First-principles data

r2SCAN meta-GGA gives an In atom (with a share of the trapped electrons; neighbours O at 2.14, 2.20, 2.25, 2.26 and 2.27 Å; nearest metal Ga at 2.81 Å; 2.0 Å from the defect) at an O vacancy holding one H (charge -1; as H on metal; the missing O was bonded to 1 In, 2 Ga and 1 Zn; nearest metals Ga at 1.8 Å, In at 2.0 Å, In at 2.2 Å, Zn at 2.5 Å and In at 3.2 Å) in amorphous multicomponent oxide with In, Ga and Zn cations in a mole ratio of 1:2:1 (remark: a learned potential made the glass; the structure isn't a minimum in HSE06; metals trap two of the electrons, and in HSE06 such forms are almost never as stable as charge +1) an additional s electron count in the atom's sphere compared with its defect-free value of 0.05.
r2SCAN meta-GGA gives near-interface O interstitial in SiO2/Si(110) (0.3 Å into the Si from interface 1, bonded to 3 Si at charge +2, bonded to 2 Si at charge 0, Fermi level at the VBM of Si, against O2 molecules) (remark: one site in one model; its depth differs with its charge; not checked against measurements) a formation energy for a defect charge of +2 of -2.24 eV and a formation energy for a defect charge of +1 of -2.44 eV.
PBEsol on r2SCAN geometries predicts that an interstitial La atom in a-SiOₓ (x = 1.5) (defect charge +1, EF at mid-gap, mean over cells (lowest-energy site in each)) (remark: not checked against measurements; the glass is a bond-switching model) has a solution energy relative to bulk La of -0.53 eV and a solution energy relative to a free La atom of -5.27 eV.
rev-vdW-DF2 predicts that the reaction N2* → 2 N* on Si-terminated tetragonal MoSi2(112) precovered with 16.9 Si per nm² (surface cell area 1.24 nm²) (remark: the layer has a lower arrangement that the search missed; the surface itself rearranges; counts from the reactant's rearranged layer) has a dTS(N–N) of the breaking bond of 1.82 Å, an imaginary frequency of the transition state (magnitude, rigid slab) of 274 cm⁻¹, a net QTAIM charge on the adsorbate in the transition state of -3.01 e and a zero-point energy correction to the forward activation energy of 0.00 eV.
B2GP-PLYP-D3(BJ)//ωB97X-D3(BJ) predicts that the gas-phase dissociative electron attachment e⁻ + MoO2(acac) → MoO2 + acac⁻ (acac: acetylacetonato) (remark: not checked against measurements) has a thermochemical reaction threshold ΔE(0 K) of 2.57 eV.
r2SCAN+rVV10 gives the (11-20) 180° domain wall in wurtzite Zn0.750Mg0.250O (armchair IDB, one random alloy configuration, 240 sites) a cell length a (monodomain) of 3.235 Å and a c-axis lattice parameter (single domain) of 5.168 Å.
LAK with a full core hole on r2SCAN geometries gives an O atom (neighbours Zn at 1.93 Å (which has 5 O), Zn at 1.98 Å (4 O), Zn at 2.01 Å (4 O), In at 2.25 Å (6 O)) in amorphous indium-zinc oxide (1:1 In:Zn) (pristine, quenched model 3, 1 eV broadening, energies calibrated against the measured ZnO peak) (remark: such values missed their lab check; a learned potential made the glass) an oxygen K-edge photoabsorption onset (defined by σ reaching 0.25 Mb) of 531.87 eV, an intensity-weighted mean energy of the O K-edge absorption (528–548 eV) of 538.47 eV, an energy position of peak 1 of 3 in the O K-edge X-ray absorption near-edge structure of 534.1 eV, a position of the 2nd of 3 oxygen K-edge absorption peaks of 537.6 eV and an energy of the 3rd of 3 peaks in the O K-edge XAS spectrum of 547.3 eV.
binary-encounter-Bethe (BEB) theory on Hartree-Fock orbitals with an ωB97M-V threshold gives gaseous thiophene (remark: not checked against measurements) an electron energy at the ionization cross section maximum of 70 eV.
r2SCAN+rVV10 predicts that an unsupported 2-cation-layer (111) slab cleaved from ferroelectric o-Hf0.5Zr0.5O2 (Pca21) (polarized along c, alternating planes of hafnium and zirconium, 4 oxygen per 45 Å² of each face exchanged for 2 fluorine apiece) (remark: not checked against measurements; it may have no barrier to the lower form; only metastable) has an interlayer separation Δz between cation planes 1 and 2 (plane 1 at the positive polar surface) of 3.111 Å.
HSE06 + Boltzmann transport with a constant mean free path gives hexagonal Ba5Ga5Sn in P-6m2, no. 187 (after r2SCAN structural relaxation) (remark: the same calculation in r2SCAN missed its lab check; may not be converged) a nH(295 K) from the magnitude of the mean Hall coefficient of 0.679 ×10²² cm⁻³ and a Hall mobility per nm of mean free path at 295 K of 2.42 cm²/Vs.
one-shot HSE06 on r2SCAN+rVV10 orbitals and geometries gives a free-standing (111) film of 2 cation layers cut from polar orthorhombic (Pca21) HfO2 (polar axis c, with 4 H2O taken up on each face and 1 × (H⁺ taken off on the positive face and H⁺ added on the negative face) per 45 Å² cell) (remark: not checked against measurements; the lowest empty level may be a vacuum state; some molecules are loosely bound and turn easily; sensitive to the arrangement of H; the k-mesh can miss a band edge) an electron affinity of the positive polar surface of 1.56 eV, an Eea (negatively polarised face) of 0.53 eV and a theoretical band-gap energy (counting any surface states) of 5.40 eV.
PBEsol + Boltzmann transport with a constant mean free path predicts that L12 Pt3Sn in Pm-3m, no. 221 (after r2SCAN structural relaxation) (remark: not checked against measurements; the lattice has imaginary phonons at 295 K in one or more functionals) has a three-axis-averaged transverse orbital Δρ/ρ(0) at Bℓ = 100 T nm (ℓ the mean free path) of 0.84 %, a three-axis-averaged transverse orbital Δρ/ρ(0) at Bℓ = 1000 T nm (ℓ the mean free path) of 41 %, an ordinary (orbital) longitudinal magnetoresistance averaged over three axes at a field–mean-free-path product of 100 T nm of 0.095 % and an ordinary (orbital) longitudinal magnetoresistance averaged over three axes at a field–mean-free-path product of 1000 T nm of 1.6 %.
HSE06 ΔSCF on r2SCAN+rVV10 geometries gives a Hf atom (in C2H7HfO2; bonded to H and 2 O, and to 2 O of the surface) of the adsorbed product of the step O-Hf(OMe)3* → O-HfH(OMe)2* + H2C=O (earlier: Hf(OMe)4 monomer binds at O-H and loses OMe as MeOH) on (101) face of alpha-cristobalite SiO2 carrying 4.9 hydroxyls per square nanometre as single silanols (surface coverage 0.61 nm⁻²) (remark: not checked against measurements; the product may have lower forms; less sure for a transition metal in a compound) a core-level Hf 4f7/2 binding-energy shift (relative to Hf bonded to 4 O in gaseous Hf(OMe)4) of 0.75 eV.
ωB97X-D3(BJ) gives gaseous Si(NHMe) (name: (methylamido)silicon) a ZPE of 1.485 eV, a harmonic frequency of the softest vibrational mode of 184 cm⁻¹ and a maximum harmonic vibrational wavenumber of 3580 cm⁻¹.
ωB97M-V//ωB97X-D3(BJ) predicts that SeBr⁻(g) → Se⁻(g) + Br(g) (remark: not checked against measurements) has a dissociation energy D_0 of 2.66 eV.
r2SCAN + Boltzmann transport with a constant mean free path predicts that T′-La2PdO4 in I4/mmm (r2SCAN structure) (remark: not checked against measurements; it has a gap, or nearly one, in some functional, so may be no metal) has a three-axis-averaged transverse orbital Δρ/ρ(0) at Bℓ = 100 T nm (ℓ the mean free path) of 1.4 %, a three-axis-averaged transverse orbital Δρ/ρ(0) at Bℓ = 1000 T nm (ℓ the mean free path) of 42 %, an ordinary (orbital) longitudinal magnetoresistance averaged over three axes at a field–mean-free-path product of 100 T nm of 0.77 % and an ordinary (orbital) longitudinal magnetoresistance averaged over three axes at a field–mean-free-path product of 1000 T nm of 8.0 %.
ωB97M-V/C-PCM//B3LYP-D4 gives the rupture of the Si–N linkage of Si(NHSiH3)2(OH)–NHSiH3 (a molecular model of silicon nitride) on reaction with the F⁻ ion in water (3 additional explicit water molecules, 1 M etchant, associative mechanism) (remark: this method missed its lab check; the change with temperature is unreliable; ωB97M-V's Si-N barriers are far below those from measured etch rates) a decadic logarithm of the Eyring–Polanyi rate per bond in s⁻¹ at 80 °C with etchant at 1 mol dm⁻³ of 1.4.
r2SCAN molecular dynamics predicts that one impact of a neutral 25 eV Ar atom on (100)-oriented Si slab with a 2×1 reconstruction and every dimer atom singly terminated by Cl (incident along the normal, aimed at a point 0.1 Å from the highest Si atom, on a line that passes 0.75 Å from Cl 1.9 Å above the top and 0.10 Å from Si at the top, slab at 0 K, at the moment of the greatest force on the projectile) (remark: one trajectory, not a mean) has a F_projectile of 27.9 eV/Å, a separation between the projectile and its nearest Cl neighbour of 1.69 Å, a depth of the projectile relative to the highest host atom (positive below, negative above) of -3.20 Å and a kinetic energy E_kin of the bombarding particle of 10.75 eV.
CCSD(T)//ωB97X-D3(BJ) gives the gas-phase dissociation GaBrI → GaBr + I (remark: not checked against measurements) a dissociation energy at 0 K of 0.85 eV.
HSE06 hybrid DFT gives the point defect Y_Sn in tetragonal rutile SnO2 (net charge -1 e) an on-site force constant of Y along the softest direction of 11.9 eV/Å², an Y self-force constant in the principal direction of intermediate stiffness of 19.4 eV/Å² and an on-site IFC of Y (stiffest axis) of 23.9 eV/Å².
r2SCAN+rVV10 gives the etch step SF6(g) → F (on 1 Zr) + F (on 2 Zr) + SF4 (on 1 Zr), where the SF4 is held only through its F, with no bond from its S to the surface (SF6 breaking its S-F bond) on bare (-111) surface of monoclinic ZrO2 (1.33 nm² surface cell) (remark: not checked against measurements; the path was followed in a higher electronic state) a reaction energy from the separated reactants to the product of -0.30 eV.
HSE06 ΔSCF on r2SCAN+rVV10 geometries gives a Ga atom (bonded to 3 C, and to O of the surface) of intact adsorbed GaMe3 on bare (100) face of MgO (surface coverage 0.71 nm⁻²) (remark: not checked against measurements) a Ga 2p3/2 XPS chemical shift vs. Ga bonded to 3 C in gas-phase TMGa of -2.26 eV.
r2SCAN+rVV10//rev-vdW-DF2 predicts that MoI3 on Mo(321) (remark: the same calculation in rev-vdW-DF2 missed its lab check; a bond is so stretched that an adsorbate may be little more than its pieces; some starts fell apart, so it may be short-lived) has a binding energy to the surface (negative if bound) of -8.48 eV and a formation energy E_f with respect to solid molybdenum and gaseous HI and H2 of -8.07 eV.
BEEF-vdW + harmonic transition-state theory on rescaled rev-vdW-DF2 geometries and vibrations predicts that carbon outdiffusion at the ruthenium (0001) surface (C areal density 1.7 nm⁻², from the energetically preferred site 2.15–4.3 Å below the surface to that in the top 2.15 Å) has a common logarithm of the first-order rate constant (s⁻¹) at 200 °C of -6.8, a common logarithm of the first-order rate constant (s⁻¹) at 300 °C of -3.4 and a common logarithm of the first-order rate constant (s⁻¹) at 400 °C of -0.9.
PBEsol + Boltzmann transport gives ScRuSi in Pnma (remark: the same calculation in r2SCAN missed its lab check; the mean free path is too short for Boltzmann transport to be reliable) an electron-phonon resistivity at 673 K along [100] of 280 μΩ-cm, a b-axis phonon-limited resistivity at 673 K of 98.0 μΩ-cm, an electron-phonon resistivity at 673 K along [001] of 166 μΩ-cm and a direction-averaged phonon-limited resistivity at 673 K of 151 μΩ-cm.
ωB97M-V//ωB97X-D3(BJ) gives the gas-phase dissociation InH3(OMe2)⁺ (rearranged) → InH2(OMe2) + H⁺ (remark: not checked against measurements; DFT may falsely share the charge between the ion's pieces) a dissociation energy D_0 of 8.04 eV.
r2SCAN + a Boltzmann size-effect model gives Ti2InC MAX phase (single-crystalline, (11-20) top surface, in-plane current with I ⟂ [1-100], specularity parameter p = 0 at all surfaces) (remark: not checked against measurements; its bulk resistivity comes from a calculation that missed its lab check) a ρ(295 K) of a square wire, w = h = 5 nm of 131 μΩ-cm, a ρ(295 K) of a square wire, w = h = 10 nm of 94.7 μΩ-cm and a ρ(295 K) of a square wire, w = h = 20 nm of 71.7 μΩ-cm.
rev-vdW-DF2 predicts that crystalline MoOF4 (structural motif: chains, space group: P21/c, formula units per primitive cell: 8) (remark: this method missed its lab check on differences between like compounds; melting and decomposition are ignored; this functional's sublimation energies depend on the pseudopotentials) has a common logarithm of the equilibrium vapor pressure in Pa at -75 °C of -0.4, a common logarithm of the equilibrium vapor pressure in Pa at -25 °C of 2.6, a common logarithm of the equilibrium vapor pressure in Pa at 25 °C of 4.6 and a temperature for a sublimation pressure of 1 Torr of 238 K.
DD-r2SCAN predicts that a vacancy of N in BN in F-43m (in its lowest form at each charge) (remark: not checked against measurements) has a defect relaxation volume in charge state +1 at EF = E_VBM of -0.8 Å³, a trace of the relaxation volume tensor for q = +1, EF at the CBM of -0.2 Å³, a strain derivative of the defect formation energy, dE_f/dε, for biaxial tension in the (001) plane, q = +1, EF at the VBM of 33 meV/% and a formation energy change per unit tensile strain under [110] uniaxial stress, q = +1, EF at the valence band maximum of 17 meV/%.
PBEsol + Boltzmann transport gives CsCl-type RhAl(110) with one surface Al vacancy per cell (cell cross-section parallel to the surface: 100 Å²) (remark: the same calculation in r2SCAN missed its lab check on pure metals; a wider cell would probably scatter more) a 1 − p, with p the Fuchs specularity parameter (0 for specular reflection) of 0.285, a Δρ·d per surface, thick-film limit, averaged over current directions of 7.89 μΩ cm nm, a thickness-normalized surface resistivity contribution, Δρ·t per surface, thick film, [001] current direction of 9.02 μΩ cm nm, a thickness-normalized surface resistivity contribution, Δρ·t per surface, thick film, [1-10] current direction of 6.73 μΩ cm nm, a cross section for diffuse scattering per defect of 18.3 Å² and a Δ(ρt) relative to the clean surface, per defect per nm² of 5.08 μΩ cm nm.
ωB97M-V//ωB97X-D3(BJ) predicts that the gas-phase dissociation TaO(OMe)3⁺ → Ta(OMe)3⁺ + O (remark: not checked against measurements) has a dissociation energy D_0 of 4.25 eV.
RPBE + defect scattering theory gives the point defect P_Ni in orthorhombic Ni2Si in Pnma, no. 62 (Ni 4c site with nearest-neighbor Si at 2.29 Å) (remark: not checked against measurements) a Tr(Δρ0)/(3c) (c → 0) of 30.7 μΩ cm per at.%.